With SevenNet-0 (machine-learned potential), we obtain for HfZrV₂C₂N₂ [C2/m] (remark: without LO-TO splitting) a highest Γ-point phonon frequency of 603 1/cm.